First-principles data

cubic RbPu$_{3}$Br$_{8}$ in Pm$\bar{3}$m, #221
functional: r2SCAN+rVV10
saturation magnetisation μ_0M_s: 0.51 T
spin polarization P at the Fermi energy: 100 %

MnNiRuGe in F-43m
functional: r2SCAN
remark: metallic, and in good metals electrons carry most of the heat
bulk-to-shear modulus ratio: 2.59
v$_{l}$: 5.78 km s⁻¹
S-wave velocity V$_{S}$: 2.92 km s⁻¹
mean sound velocity v$_{m}$: 3.27 km s⁻¹
Debye temperature: 415 K
minimum phonon thermal conductivity: 1.2 W/(m·K)

MnFe14Si in Cmmm
functional: r2SCAN
site-projected magnetic moment of Mn: 2.96 μ_B
site-projected magnetic moment of Si: -0.15 μ_B

trigonal Sc$_{3}$N$_{2}$ in P$\bar{3}$m1, #164
functional: r2SCAN
real relative permittivity (n² − k²) at 633 nm: -4.3
imaginary part of the dielectric function at 633 nm: 11

cubic Ba$_{2}$PrOsO$_{6}$ in Fm$\bar{3}$m, #225
functional: r2SCAN
formation energy: -2.64 eV atom⁻¹

tetragonal Zr$_{8}$Rh$_{3}$Cu in P4/mmm, #123
functional: r2SCAN
remark: metallic, and in good metals electrons carry most of the heat
bulk-to-shear modulus ratio: 2.56
v$_{l}$: 5.06 km s⁻¹
S-wave velocity V$_{S}$: 2.56 km s⁻¹
mean sound velocity v$_{m}$: 2.87 km s⁻¹
Debye temperature: 319 K
minimum phonon thermal conductivity: 0.79 W/(m·K)

Li3Ca2TaSe6 in C2/m
functional: r2SCAN
absolute value of the nuclear quadrupole coupling constant of tantalum: 265 MHz
highest-frequency Ta NQR line: 55.5 MHz

triclinic C$_{8}$H$_{6}$O$_{4}$S$_{2}$W in P$\bar{1}$, #2
functional: r2SCAN+rVV10
hole effective mass along [010]: 2.4 m_e
valence-band hole effective mass at an angle of 13° to the reciprocal axis a*: 6.2 m_e

orthorhombic SrFe$_{4}$Sn$_{6}$ in Fmm2, #42
functional: r2SCAN
theoretical band gap in the presence of spin-orbit coupling: 0.00 eV

orthorhombic Pd$_{6}$Au$_{5}$Te in Immm, #71
functional: r2SCAN
CIE 1976 lightness: 80
a* (CIELAB colour): 0.00
yellowness (b*): 6
chroma (C*$_{ab}$): 6

monoclinic C$_{16}$H$_{17}$NO$_{4}$SZn in P2$_{1}$, #4
functional: r2SCAN+rVV10
shear modulus: 5.3 GPa
modulus of elasticity: 13.9 GPa
Poisson's coefficient ν: 0.31
D$_{calc}$: 1.63 g/cc
bulk modulus −V(∂P/∂V): 11.2 GPa
universal anisotropy factor A$_{U}$: 2.1

orthorhombic Sc$_{3}$MgAu$_{2}$ in Pmc2$_{1}$, #26
functional: r2SCAN
real relative permittivity (n² − k²) at 633 nm: -0.29
imaginary part of the dielectric function at 633 nm: 14